{"formula": "CsCl-type ZnTi", "case": "(001) in-plane biaxial strain of -0.8%", "xc": "WC", "cell volume per atom [Å3/atom]": 14.7}
{"formula": "Fe3Pt2Mn", "sg": "P4/mmm", "xc": "PET-OMat-S (machine-learned potential)", "cell volume per atom [Å3/atom]": 12.8}
{"formula": "tetragonal intermetallic Fe4Co3Mn", "sg": "P4/mmm, #123", "xc": "PBEsol", "cell volume per atom [Å3/atom]": 11.0}
{"formula": "tetragonal intermetallic MnFe3", "sg": "P4/mmm, #123", "xc": "PBEsol", "cell volume per atom [Å3/atom]": 10.8}